compound & space group & case & theory & remark & total magnetic moment per atom [μB/atom] \\
\hline
Ru2CoNi2Al5(110) & P4/mmm & 4.2 Å thick layer & PBEsol+SOC & doubtful & 0.05 \\
VSn2S4Se2 & C2/m & 2D form, 1 layer thick & rev-vdW-DF2 & - & 0.11 \\